DFT results

orthorhombic C$_{3}$H$_{20}$N$_{4}$S$_{10}$ in #42 by MACE-MPA-0+D3(BJ) (machine-learned potential) → frequency of the lowest Γ-point optical mode (negative values denote imaginary frequencies) -30.43 cm^-1
tetragonal Cs$_{2}$K$_{2}$Mg$_{4}$Sb$_{3}$As in #107 by LDA → volume per atom 31.2 A^3/atom
Ca2MgGeN in P4/mmm by optB86b-vdW → ΔE$_{f}$ -0.80 eV per atom
Pd (palladium) by MEAM (force field) → Debye temperature (elastic) 279.3 K; vs experiment: Debye temperature = 275 K